DFT results

At the MACE-MPA-0 (machine-learned potential) level, 2H-ZnS (started as wurtzite) shows an energy relative to the P63mc (form 1) phase of 5.04 meV atom⁻¹.